Ta2FeCo3Al2 (Pn-3m) was studied in r2SCAN, where its volume per atom equals 13.0 Å³/atom.

NaPdIn₂Pb₂ (Cmcm) was studied in r2SCAN, where its formation enthalpy equals -0.28 eV atom⁻¹.

Within r2SCAN+rVV10, the MoIn₃₁Sn₁₆SbTe₁₅(010) surface (P1) (remark: may be polar) is found to have an E_surf of 0.63 J/m^2.

TlPa₃O₈ (P-3m1) was studied in r2SCAN+rVV10, where its volume per atom equals 15.0 Å³/atom.

Cs₂Rb₂Ge₄Ta₂O₁₅ (C2) was studied in HSE06, where its calculated minimum vertical gap between the valence and conduction bands equals 5.08 eV.

Within r2SCAN, Ni₂TlP₂ (I4/mmm) is found to have a formation enthalpy of -0.28 eV atom⁻¹.

Within PBEsol, Ta4Mo3PtC2N4 (P-6m2) is found to have a volume per atom of 11.2 Å³/atom.

Within r2SCAN, Nb₂MnAl₃ (P6₃/mmc) is found to have an average energy of a set of vacancies of 1.87 eV.

PaSc₅C₅ (Cm) was studied in r2SCAN, where its magnetic moment per atom equals 0.00 Bohr magnetons per atom.

Within r2SCAN+rVV10, Bi₂MoO₅Cl₂ (C2/m) is found to have a shear modulus μ of 27 GPa and a Young's modulus E of 68 GPa.

BaCuInS₃ (Cmcm) was studied in r2SCAN, where its mass density equals 5.13 g/cm3, its ΔE vs. competing phases equals 46 meV per atom and its cohesive energy equals 4.07 eV atom⁻¹.

KWN2 (P63/mmc) was studied in a learned potential, on a structure that the potential relaxed and DFT didn't, where its volume of the MLFF-optimized structure without DFT optimization equals 12.43 Å³/atom, its energy of formation ΔEf from a machine-learned interatomic potential at the geometry optimized with that potential rather than DFT equals -0.254 eV atom⁻¹ and its machine-learned force field energy above the hull of competing phases (MLFF-optimised geometry, not optimised by DFT) equals 169 meV per atom.